{"formula": "In6TeSSe4", "case": "two-dimensional crystal", "xc": "DFT (LDA)", "remark": "doubtful", "ionization energy [eV]": 5.5}
{"formula": "rhombohedral Ti2Si2MoC5", "sg": "R3m, No. 160", "xc": "DFT (PBE)", "density of states within about 0.2 eV of the Fermi level [states/eV per atom]": 0.356}